Simulation summary

Task: estimate the HSE06 result for cubic W-Ni compound WNi7 in Fm-3m (+1.6% uniaxial strain along [111]) (remark: doubtful).
Answer: total magnetic moment per atom 0.15 μB/atom

Q: What does r2SCAN give for trigonal Ru-Co-Ni-Al compound RuCo2NiAl2 in P3m1 (at 7.5 GPa)?
A: The D(E) averaged from about 0.2 eV below to about 0.2 eV above EF is 0.564 states/eV per atom, the spin polarization near EF is -31.65 % and the max. atomic spin moment ms is 1.164 μB.

Q: What does LDA give for hexagonal CeOF in P63/mmc?
A: The D(E) averaged from about 0.2 eV below to about 0.2 eV above EF is 2.597 states/eV per atom, the spin polarization near EF is 99.65 % and the max. atomic spin moment ms is 0.960 μB.

Q: What does r2SCAN give for hexagonal TaB2 (+1.2% uniaxial strain along [11-20])?
A: The ⟨ε⊥⟩ is -0.310 %.

Q: What does PET-OMat-S (machine-learned potential) give for monoclinic potassium silver gold arsenide (K3Ag2AuAs2) in C2/m (-1.2% biaxial strain in the (001) plane)?
A: The energy difference ΔE with respect to the unstrained lattice is 0.871 meV/atom and the mean in-plane stress σ∥ (positive = tensile) is -0.407 GPa.

Q: What does EV93 give for trigonal Ta2HfS2Se4 in P3m1 (at 2 GPa)?
A: The D(E) averaged from about 0.2 eV below to about 0.2 eV above EF is 0.562 states/eV per atom.

Q: What does PBEsol give for cubic calcium scandium oxide (CaSc2O4) in Fd-3m?
A: The calculated bandgap is 3.74 eV.

Q: What does rev-vdW-DF2 give for trigonal In3Se2S in P3m1 (at 3 GPa)?
A: The calculated lowest direct bandgap is 0.428 eV.

Q: What does rVV10 give for PbRuO3 in P21/m (at 6 GPa) (remark: doubtful: the gap is so narrow that the bands may be inverted)?
A: The hole conductivity effective mass (directional harmonic mean) is 0.423 m_0.

Q: What does SevenNet-0 (machine-learned potential) give for monoclinic Rb2ScSbSe4 in P2/m?
A: The Voigt–Reuss–Hill shear modulus is 14.65 GPa, the Young's modulus (Voigt–Reuss–Hill average) is 38.04 GPa, the VRH Poisson's ratio is 0.298, the polycrystalline P-wave velocity is 3.372 km/s, the transverse wave speed cT in a polycrystalline solid is 1.807 km/s and the elastic-constant Debye temperature TD is 192.8 K.

Task: estimate the SevenNet-0 (machine-learned potential) result for trigonal chromium ruthenium molybdenum nitride (CrRu2MoN4) in P-3m1.
Answer: Voigt–Reuss–Hill shear modulus 41.47 GPa, Young's modulus (Voigt–Reuss–Hill average) 114.6 GPa, stiffness matrix element C11 265.7 GPa, stiffness matrix element C12 114.1 GPa, stiffness matrix element C13 96.91 GPa and stiffness matrix element C33 305.1 GPa

Task: estimate the vdW-DF-cx result for Li3GaTe4 in I-42m (remark: doubtful: it includes the strain energy of another functional's geometry).
Answer: formation energy per atom -0.49 eV atom⁻¹